Calculated properties

[r2SCAN+rVV10] iron tantalum selenide (FeTaSe3) (space group P2_1/m, monoclinic): energy of formation = -0.70 eV/atom
[DFT (PBE)] PtSiSb (space group P2_13, cubic): energy of formation = -0.38 eV/atom
[r2SCAN meta-GGA] dysprosium aluminum germanide (Dy2AlGe2) (space group P4/mbm, tetragonal): energy of formation = -0.81 eV/atom
[r2SCAN+U] FeAlO(PO4) (space group P2_1/c, monoclinic): energy of formation = -2.62 eV/atom
[r2SCAN meta-GGA] Cu3Au3Ge (space group R-3m): energy of formation = 0.06 eV/atom
[r2SCAN meta-GGA] magnesium tin fluoride (MgSn2F6) (space group P2_1/c, monoclinic): energy of formation = -2.86 eV/atom
[r2SCAN+rVV10] rubidium nickel chromium chloride (RbNiCrCl6) (space group R3, rhombohedral): energy of formation = -1.46 eV/atom
[r2SCAN meta-GGA] silver vanadium oxide (AgVO3) (space group R-3, rhombohedral): energy of formation = -1.83 eV/atom
[r2SCAN meta-GGA] Mn-Co-Ni compound MnCoNi2 (space group P4/mmm, tetragonal): energy of formation = -0.13 eV/atom
[r2SCAN+U] Co2MnFe2HfO8 (space group C2/m): energy of formation = -2.04 eV/atom
[r2SCAN meta-GGA] sodium bismuth mercury oxide (Na4Bi2HgO8) (space group P2, monoclinic): energy of formation = -1.27 eV/atom
[r2SCAN+rVV10] Mn2TiO6 (space group Pm): energy of formation = -2.48 eV/atom